DFT results

cubic silver scandium sulfide AgSc5S8 (F-43m); r2SCAN meta-GGA; maximum longitudinal piezoelectric modulus e: 0.09 C m⁻²; largest longitudinal piezoelectric charge coefficient: 1.6 pC/N; max. shear d coefficient: 2.7 pC/N; magnitude of the hydrostatic piezoelectric coefficient dh: 0.0 pC/N; highest longitudinal piezoelectric coefficient g: 12.8 mV m/N; maximum thickness-mode electromechanical coupling coefficient k_t²: 0.1 %